Q: What does r2SCAN+rVV10 give for orthorhombic PdAs2S4 [#29]?
A: The density is 4.18 g/cm³, the energy above competing phases is 8 meV/atom and the cohesive energy is 3.52 eV/atom.

Q: What does r2SCAN+rVV10 give for MoSe4 [P1]?
A: The density is 5.71 g/cm³, the energy above competing phases is 44 meV/atom and the cohesive energy is 3.77 eV/atom.

Q: What does r2SCAN give for tetragonal NbN2 [#123]?
A: The density is 5.66 g/cm³, the energy above competing phases is 161 meV/atom, the cohesive energy is 6.13 eV/atom and the states at Fermi level is 0.37 per eV per atom.

Q: What does r2SCAN+rVV10 give for AlNbMoO7 [P1]?
A: The density is 5.09 g/cm³, the energy above competing phases is 39 meV/atom and the cohesive energy is 6.32 eV/atom.

Task: estimate the r2SCAN result for orthorhombic SrW2O6 [#62].
Answer: density 7.75 g/cm³, cohesive energy 6.42 eV/atom and states at Fermi level 0.308 per eV per atom

Task: estimate the r2SCAN result for Zr10CdZn9Sn5 [Cm] (no spin).
Answer: density 7.61 g/cm³, cohesive energy 3.91 eV/atom and states at Fermi level 0.629 per eV per atom

Task: estimate the r2SCAN result for FeNi3Ge4 [Pm].
Answer: density 8.12 g/cm³, energy above competing phases 37 meV/atom, cohesive energy 4.44 eV/atom and states at Fermi level 0.36 per eV per atom

Task: estimate the r2SCAN result for SrPbAc2Ni2Ru2O12 [P-1].
Answer: density 8.41 g/cm³, energy above competing phases -18 meV/atom and cohesive energy 5.48 eV/atom

Task: estimate the r2SCAN+rVV10 result for Bi2PtO6 [P21/c].
Answer: density 9.92 g/cm³, energy above competing phases 92 meV/atom and cohesive energy 4.11 eV/atom

Task: estimate the r2SCAN result for monoclinic Zn2Ga3Ge5 [#5].
Answer: density 5.64 g/cm³, energy above competing phases 79 meV/atom, cohesive energy 3.01 eV/atom and states at Fermi level 0.19 per eV per atom

Task: estimate the r2SCAN result for Sc2FeRh [Fm-3m].
Answer: density 6.19 g/cm³, energy above competing phases 150 meV/atom and cohesive energy 5.00 eV/atom

Q: What does r2SCAN+rVV10 give for orthorhombic SrTe [#63]?
A: The density is 5.03 g/cm³, the energy above competing phases is 153 meV/atom and the cohesive energy is 4.11 eV/atom.
In experiments on SrTe (Fm-3m), the cohesive energy is 660 kJ/mol (heats of formation). In experiments on SrTe (rock-salt, Fm-3m), the density is 4.83 g/cm³.

Task: estimate the r2SCAN result for triclinic Bi6RuO12 [#2].
Answer: density 9.02 g/cm³, energy above competing phases 25 meV/atom and cohesive energy 4.06 eV/atom

Task: estimate the r2SCAN+rVV10 result for monoclinic Cu3SiTe [#13].
Answer: density 6.88 g/cm³, energy above competing phases 38 meV/atom, cohesive energy 4.00 eV/atom and states at Fermi level 0.25 per eV per atom

Task: estimate the r2SCAN+rVV10 result for rhombohedral ScGe3As5 [#160].
Answer: density 5.17 g/cm³, energy above competing phases 90 meV/atom, cohesive energy 3.84 eV/atom and states at Fermi level 0.14 per eV per atom

Task: estimate the r2SCAN+rVV10 result for orthorhombic In8P6S3 [#44].
Answer: density 4.50 g/cm³, energy above competing phases 36 meV/atom and cohesive energy 3.48 eV/atom

Q: What does r2SCAN give for monoclinic Sr4Mo4O11 [#12]?
A: The density is 6.08 g/cm³, the cohesive energy is 5.70 eV/atom and the states at Fermi level is 0.144 per eV per atom.

Q: What does r2SCAN give for orthorhombic Ta2ON2 [#63]?
A: The density is 11.50 g/cm³, the energy above competing phases is 193 meV/atom, the cohesive energy is 7.32 eV/atom and the states at Fermi level is 0.18 per eV per atom.

Q: What does r2SCAN give for monoclinic Zn4BeO5 [#4]?
A: The density is 5.51 g/cm³ and the energy above competing phases is 28 meV/atom.

Task: estimate the r2SCAN+rVV10 result for monoclinic Mg2WSe5 [#14].
Answer: density 5.70 g/cm³, energy above competing phases 83 meV/atom and cohesive energy 4.08 eV/atom

Task: estimate the r2SCAN+rVV10 result for tetragonal V2Se [#129].
Answer: density 6.30 g/cm³, energy above competing phases 172 meV/atom, cohesive energy 4.73 eV/atom and states at Fermi level 0.51 per eV per atom

Task: estimate the r2SCAN result for tetragonal Ti2AuGa [#139].
Answer: density 9.24 g/cm³, energy above competing phases -13 meV/atom, cohesive energy 4.42 eV/atom and states at Fermi level 0.53 per eV per atom

Task: estimate the r2SCAN+rVV10 result for LaSc2NbS6 [Cmcm].
Answer: density 3.76 g/cm³, energy above competing phases 79 meV/atom and cohesive energy 5.83 eV/atom

Q: What does r2SCAN give for monoclinic Ba2GaO3 [#14]?
A: The density is 5.62 g/cm³, the energy above competing phases is 30 meV/atom and the cohesive energy is 5.09 eV/atom.